Computed values

Ti2Ni2Al (P4/mbm), (100) surface, 13.4 Å film; r²SCAN; D(E) averaged from about 0.2 eV below to about 0.2 eV above E_F 0.812 states/eV per atom